First-principles data

Q: What does rev-vdW-DF2 give for BO (space group R-3m, #166)?
A: The formation energy is -1.83 eV per atom.

Task: estimate the r2SCAN meta-GGA result for Ti5Sb6 (space group P-31c, #163).
Answer: formation energy -0.50 eV per atom